First-principles data

Crystal & Symmetry & System & Functional & Remark & Result \\
\hline
GeSi₄C & Imm2 & - & r²SCAN & doubtful: it includes the strain energy of another functional's geometry & formation energy 0.30 eV per atom \\
PbSi₃C₃Sn & P3m1 & +0.8% biaxial strain parallel to (0001) & r²SCAN+rVV10 & - & energy relative to the unstrained cell 2.390 meV/atom; mean in-plane stress, positive in tension 3.215 GPa \\
La₂ScAlO₆ & P4/mmm & - & vdW-DF & - & mean electron effective mass 0.70 electron masses \\
ScInAl2O6 & R3 & +2% biaxial strain in the (11-20) plane, other dimensions held & MACE-MPA-0 (machine-learned potential) & - & energy relative to the unstrained cell 9.266 meV/atom; mean in-plane stress, positive in tension 6.898 GPa \\
BeNi & Pm3̄m & - & GGA-PBE & - & volume 8.9 Å³ per atom \\
wurtzite SnC & P63mc & - & GGA-PBEsol & - & volume 15.8 Å³ per atom \\
GeSi3O8 & C2 & -1.6% uniaxial strain along [010] & GGA-PBEsol & - & mean electron effective mass 0.60 electron masses \\
MnRhNiSi & F4̄3m & - & GGA-PBE & - & volume 12.7 Å³ per atom \\
FePtNi₂ & Pmma & uniaxial strain ∥ [100]: +2.4% & GGA-PBEsol & - & density of states within about 0.2 eV of the Fermi level 0.796 states/eV per atom; spin polarisation near the Fermi level -56.48 %; largest spin moment on one atom 2.983 μB; energy relative to the unstrained cell 5.490 meV/atom; uniaxial stress, positive in tension 5.967 GPa \\
BaPbSn₂O₆ & Amm2 & +1% biaxial strain parallel to (001) & optB88-vdW & - & energy relative to the unstrained cell 2.419 meV/atom; mean in-plane stress, positive in tension 2.574 GPa \\
stannite copper zinc germanium sulfide & I4̄2m & - & PET-MAD-S 1.6 (machine-learned potential) & - & elastic constant C44 46.56 GPa \\
Sn2GeSiO8 & Cmmm & -2.4% uniaxial strain along [001] & GW (G0W0@PBE) & - & theoretical smallest direct gap 3.431 eV \\